Task: estimate the r2SCAN result for the (111) surface of Gd3Ni6Al2 [Im-3m].
Answer: E_surf 1.63 J/m2

Q: What does r2SCAN give for the (221) face of L12 VPt3?
A: The E_surf is 2.17 J/m2.

Q: What does r²SCAN+U give for the (-121) surface of NiAsO3 [P1]?
A: The E_surf is 0.85 J/m2.

Task: estimate the r2SCAN result for the (110) face of intermetallic MgZr8 [Cmcm].
Answer: E_surf 1.54 J/m2